DFT-r2SCAN run on Co5Ga4Ge in P2_12_12_1 finished: largest atomic magnetic moment = 1.16 Bohr magnetons, magnetization = 0.40 T, magnitude of the spin polarization at the Fermi level = 52 %, ferromagnetic stabilization energy relative to the lowest competing magnetic order = 27 meV per magnetic atom
DFT-HSE06 run on La4Ni3O12 in R-3 finished: calculated smallest direct gap = 2.14 eV
r²SCAN+U with 1.3 eV on Co run on CoVO4 in Cmcm, element: O, u: Co 1.3 finished: energy to create one oxygen vacancy on a crystal facet = 0.82 eV
DFT-r2SCAN run on TlZn8Co15S32 in R-3m finished: enthalpy of formation = -0.61 eV/atom
r²SCAN+rVV10 run on CsHfTa16Bi2 in P4mm finished: magnetic moment = 0.00 μB/atom
r²SCAN+rVV10 run on MgSO4 in C2/m finished: G = 52 GPa, elastic modulus (E) = 134 GPa
DFT-r2SCAN run on Mg3FePt12 in P4/mmm, point defect V_Mg^{×} finished: change in net spin moment caused by a single vacancy = 0.62 Bohr magnetons
DFT-r2SCAN run on Hf4OsIrPd2Sn2AsTe in R3m finished: V/N = 20.5 Å^3/atom
DFT-r2SCAN run on Li2CdTiO4 in I-42m finished: V/N = 11.9 Å^3/atom
r²SCAN+rVV10 run on NiAs-type VP finished: K0 = 125 GPa
DFT-r2SCAN run on SmCuPb in P63mc, (10-13) surface finished: E_surf = 1.13 J/m^2
DFT-r2SCAN run on BeThN2 in P21/c finished: G = 62 GPa, elastic modulus (E) = 161 GPa
DFT-r2SCAN run on TiWC2 in R3m, (01-18) surface finished: E_surf = 2.89 J/m^2
DFT-r2SCAN run on Zr12Co15Al32 in P4/mmm finished: K0 = 138 GPa
r²SCAN+U run on Mg3CdV2F12 in Cmm2 (remark: the magnetic order is undecided) finished: largest atomic magnetic moment = 2.29 Bohr magnetons, magnetization = 0.32 T, ferromagnetic stabilization energy relative to the lowest competing magnetic order = 0.0 meV per magnetic atom
r²SCAN+rVV10 run on Tl6Cd2Br3Cl7 (20-1) surface in Cm finished: E_surf = 0.28 J/m^2
r²SCAN+rVV10 run on Au2ScInO4 (10-14) surface in R-3m finished: E_surf = 0.98 J/m^2
DFT-r2SCAN run on In2AlI5 in C2/m finished: enthalpy of formation = -0.66 eV/atom
DFT-HSE06 run on CuAlSi2As4 in I-4 finished: calculated VBM–CBM gap = 1.43 eV
DFT-r2SCAN run on Lu27In7ZrN35 in P3 finished: theoretical density = 10.52 g/cm^3, decomposition energy (negative if stable) = 88 meV per atom, cohesive energy per atom = 5.97 eV/atom, electronic density of states at the Fermi level N(EF) = 0.11 per eV per atom
DFT-r2SCAN run on MnNi2In2 (11-20) surface in P-3m1 finished: E_surf = 1.29 J/m^2
DFT-r2SCAN run on ScMnP in P-62m finished: G = 86 GPa, elastic modulus (E) = 206 GPa
DD-r²SCANH with spin-orbit coupling run on Mg2Ga2Se5 in P-3m1 finished: calculated VBM–CBM gap = 1.68 eV
RPA, on RPBE's structures run on τ4-FeAl3Si2 (001) surface in Pbcn, sites: 1 finished: E_ads(N) from the RPA = -1.52 eV